Computed values

unsupported 6-cation-layer (001) slab cleaved from ferroelectric o-HfO2 (Pca21), [001] polar axis, two-sided HCl adsorption, 2 per side per 26 Å² cell, sides defined by the as-cut polarization by HSE06 on r2SCAN+rVV10 geometries (remark: not checked against measurements) => bulk energy of the parent phase with respect to monoclinic P21/c bulk 72.4 meV per cation